Al3In3Ga2N8 (Cm) was studied in GGA-PBEsol, where its mixing enthalpy with respect to Pm In3GaN4 and Pm Al3GaN4 equals 57.39 meV per atom.